Simulation summary

1. CuSc (No. 62): DFT-r2SCAN unscreened intraband plasma energy 3.24 eV, minimum unscreened ħω_p over polarizations 2.36 eV, lowest plasmon excitation energy 12.83 eV, plasmonic FOM (−Re ε/Im ε) at 633 nm 0.36, fraction of incident sunlight absorbed by an opaque specimen 41 %, T_lum (film thickness 10 nm) 37 %
2. WTa₃ (No. 65): DFT-r2SCAN unscreened intraband plasma energy 7.46 eV, minimum unscreened ħω_p over polarizations 7.07 eV, lowest plasmon excitation energy 23.27 eV, fraction of incident sunlight absorbed by an opaque specimen 34 %, T_lum (film thickness 10 nm) 27 %, bandwidth of hyperbolic dispersion 0.00 eV
3. Zr3Rh2CuAl3 (P-62m): DFT-r2SCAN unscreened intraband plasma energy 3.35 eV, minimum unscreened ħω_p over polarizations 1.77 eV, lowest plasmon excitation energy 16.21 eV, fraction of incident sunlight absorbed by an opaque specimen 41 %, T_lum (film thickness 10 nm) 17 %, bandwidth of hyperbolic dispersion 0.29 eV
4. NiFe₂ (No. 63): DFT-r2SCAN unscreened intraband plasma energy 6.74 eV, lowest plasmon excitation energy 12.29 eV, plasmonic FOM (−Re ε/Im ε) at 633 nm 0.17, fraction of incident sunlight absorbed by an opaque specimen 34 %, T_lum (film thickness 10 nm) 21 %, bandwidth of hyperbolic dispersion 0.00 eV